Within BEEF-vdW, the point defect Cd$_{Tl}$ (8-fold site) in thallium cobalt chloride Tl$_3$CoCl$_5$ in I4/mcm (1 of 12 replaced) is found to have a calculated widest gap in the density of states around E$_F$ of 0.823 eV and a calculated ε(lowest unoccupied) − ε(highest occupied) of 0.000 eV.
Within DD-PBE0, Zn$_3$SSe$_2$ in Cm is found to have a calculated widest gap in the density of states around E$_F$ of 2.745 eV and a calculated ε(lowest unoccupied) − ε(highest occupied) of 2.745 eV.
rhombohedral antimony telluride was studied in HSE06+D3(BJ), where its calculated widest gap in the density of states around E$_F$ equals 0.357 eV and its calculated ε(lowest unoccupied) − ε(highest occupied) equals 0.357 eV. Experimentally, it has a band gap of 0.3 eV (tetradymite, 298 K).
The point defect Cd$_{Ag}$ in silver mercury gallium sulfide AgHg$_2$GaS$_4$ in I-42m (1 of 4 replaced) was studied in DFT-HSE06, where its calculated widest gap in the density of states around E$_F$ equals 1.081 eV and its calculated ε(lowest unoccupied) − ε(highest occupied) equals 0.000 eV.
Gd$_2$Nb$_2$PO$_7$ in P1 (middle impurity pair) was studied in DFT-HSE06, where its calculated widest gap in the density of states around E$_F$ equals 1.873 eV, its calculated ε(lowest unoccupied) − ε(highest occupied) equals 1.873 eV, its total spin moment per cell equals 28 μB and its maximum site-projected spin moment equals 6.848 μB.
The point defect Sn$_{Si}$ in 2H-silicon carbide in P6$_3$mc (1 of 24 replaced) was studied in DFT-HSE06, where its calculated widest gap in the density of states around E$_F$ equals 3.194 eV and its calculated ε(lowest unoccupied) − ε(highest occupied) equals 3.194 eV. When undoped SiC (2H, P63mc) is measured, the band gap is 3.33 eV (indirect).
Within PBE0, the point defect In$_{Sc}^{×}$ (site 3 of 5) in scandium indium gallium nitride Sc$_5$In$_2$GaN$_8$ in Cm (32 atoms/cell) is found to have a calculated widest gap in the density of states around E$_F$ of 3.316 eV and a calculated ε(lowest unoccupied) − ε(highest occupied) of 3.316 eV.
The point defect S$_{O}$ (2-fold site) in CaGa$_2$As$_2$O$_7$ in R32 (1 of 21 replaced) was studied in DFT-r2SCAN, where its calculated widest gap in the density of states around E$_F$ equals 3.791 eV and its calculated ε(lowest unoccupied) − ε(highest occupied) equals 3.791 eV.
the lead tin telluride Pb$_3$SnTe$_4$ in R-3m was studied in GW (G0W0 from r²SCAN), where its calculated widest gap in the density of states around E$_F$ equals 0.772 eV and its calculated ε(lowest unoccupied) − ε(highest occupied) equals 0.772 eV.
Within CAM-B3LYP, N substituting for O (site 3 of 3) in Lu2Ge2O7 in C2/m (1 in 21) is found to have a calculated widest gap in the density of states around E$_F$ of 6.356 eV, a calculated ε(lowest unoccupied) − ε(highest occupied) of 6.356 eV, a total spin moment per cell of 1 μB and a maximum site-projected spin moment of 0.664 μB.
Cs$_2$Ga$_3$ intermetallic in Fmmm was studied in PBE0, where its calculated widest gap in the density of states around E$_F$ equals 0.726 eV and its calculated ε(lowest unoccupied) − ε(highest occupied) equals 0.726 eV.
Within rMS-RPBEl, the point defect v$_{As}^{×}$ in NaScAs$_2$O$_7$ in C2 (33 atoms/cell) (remark: doubtful) is found to have a calculated widest gap in the density of states around E$_F$ of 1.415 eV.